{"compound": "PtS2", "system": "sheet, two layers, turned 180°, S over S", "method": "HSE06@PBE", "E_vac − E_CBM [eV]": 4.47}
{"compound": "BiAsSe2Te", "system": "isolated sheet", "method": "HSEsol", "remark": "doubtful", "E_vac − E_CBM [eV]": 4.93}
{"compound": "Ga2SeS", "system": "sheet, two layers, parallel, S over Ga", "method": "r2SCAN+D3(BJ)", "remark": "doubtful", "E_vac − E_CBM [eV]": 3.66}
{"compound": "molybdenum ditelluride", "system": "isolated sheet, two layers, turned 180°, Te over Te", "method": "PBE+D3(BJ)", "E_vac − E_CBM [eV]": 3.77}
{"compound": "gallium telluride", "system": "isolated sheet", "method": "PBE0@PBE", "E_vac − E_CBM [eV]": 3.22}
{"compound": "InTe", "system": "sheet, two layers, turned 180°, Te over a hollow", "method": "optB86b-vdW", "E_vac − E_CBM [eV]": 4.24}
{"compound": "molybdenum diselenide", "system": "isolated sheet, two layers, turned 180°, Se over a hollow", "method": "rev-vdW-DF2", "E_vac − E_CBM [eV]": 4.15}
{"compound": "gallium selenide", "system": "isolated sheet, two layers, turned 180°, Se over Ga", "method": "HSE06@PBE", "E_vac − E_CBM [eV]": 3.66}
{"compound": "tungsten disulfide", "system": "isolated sheet, two layers, turned 180°, S over S", "method": "HSE06@PBE", "E_vac − E_CBM [eV]": 3.51}
{"compound": "InSe", "system": "sheet, two layers, turned 180°, Se over In", "method": "HSE06 hybrid DFT", "E_vac − E_CBM [eV]": 4.30}
{"compound": "gallium(II) sulfide", "system": "isolated sheet, two layers, turned 180°, S over S", "method": "rSCAN", "E_vac − E_CBM [eV]": 3.85}
{"compound": "InGaSeTe", "system": "sheet", "method": "HSE06@PBE", "remark": "doubtful", "E_vac − E_CBM [eV]": 3.39}
{"compound": "Sb2SeTe2", "system": "isolated sheet", "method": "DFT-LDA", "remark": "doubtful", "E_vac − E_CBM [eV]": 4.63}
{"compound": "WSSe", "system": "isolated sheet", "method": "DFT-LDA", "remark": "doubtful", "E_vac − E_CBM [eV]": 4.04}
{"compound": "InGaTe2", "system": "sheet, two layers, parallel, Te over Ga", "method": "vdW-DF-cx", "remark": "doubtful", "E_vac − E_CBM [eV]": 3.95}
{"compound": "BiSbTe3", "system": "isolated sheet, two layers, turned 180°, Te over Sb", "method": "PBEsol+D3(BJ)", "E_vac − E_CBM [eV]": 4.39}
{"compound": "copper iodide", "system": "isolated sheet, two layers, parallel, I over I", "method": "r2SCAN+D3(BJ)", "E_vac − E_CBM [eV]": 2.62}
{"compound": "germanium carbide", "system": "isolated sheet", "method": "HSE06 hybrid DFT", "E_vac − E_CBM [eV]": 2.38}
{"compound": "cadmium iodide", "system": "isolated sheet, two layers, parallel, I over I", "method": "HSE06@PBE", "E_vac − E_CBM [eV]": 3.63}
{"compound": "magnesium chloride", "system": "isolated sheet, two layers, parallel, Cl over Mg", "method": "PBE+D3(BJ)", "E_vac − E_CBM [eV]": 2.29}
{"compound": "ordered AlSe0.5S0.5", "system": "isolated sheet, two layers, parallel, Se over a hollow", "method": "r2SCAN+D3(BJ)", "E_vac − E_CBM [eV]": 3.96}
{"compound": "lead(II) bromide", "system": "isolated sheet", "method": "rev-vdW-DF2", "E_vac − E_CBM [eV]": 4.40}
{"compound": "ZrSSe", "system": "sheet, two layers, turned 180°, S over S", "method": "HSEsol", "remark": "doubtful", "E_vac − E_CBM [eV]": 5.14}
{"compound": "antimony(III) telluride", "system": "isolated sheet, two layers, turned 180°, Te over Te", "method": "HSE06 hybrid DFT", "E_vac − E_CBM [eV]": 4.13}
{"compound": "SbBiSeTe2", "system": "isolated sheet", "method": "r2SCAN+rVV10", "remark": "doubtful", "E_vac − E_CBM [eV]": 4.38}
{"compound": "PbBi2Te4", "system": "isolated sheet", "method": "DFT-LDA", "E_vac − E_CBM [eV]": 4.68}
{"compound": "bismuth telluride", "system": "isolated sheet, two layers, parallel, Te over Bi", "method": "DFT-LDA", "E_vac − E_CBM [eV]": 4.60}
{"compound": "SnSSe", "system": "isolated sheet, two layers, turned 180°, S over S", "method": "HSE03", "remark": "doubtful", "E_vac − E_CBM [eV]": 5.03}
{"compound": "Bi2Se2Te", "system": "isolated sheet, two layers, turned 180°, Se over Se", "method": "PBE+D3(BJ)", "E_vac − E_CBM [eV]": 4.72}
{"compound": "ordered In0.5Ga0.5Se", "system": "isolated sheet, two layers, parallel, Se over Se", "method": "HSEsol", "remark": "doubtful", "E_vac − E_CBM [eV]": 4.38}
{"compound": "MoSSe", "system": "isolated sheet, two layers, parallel, S over a hollow", "method": "DFT-LDA", "remark": "doubtful", "E_vac − E_CBM [eV]": 3.89}
{"compound": "lead(II) chloride", "system": "isolated sheet, two layers, parallel, Cl over Pb", "method": "DFT-LDA", "E_vac − E_CBM [eV]": 4.36}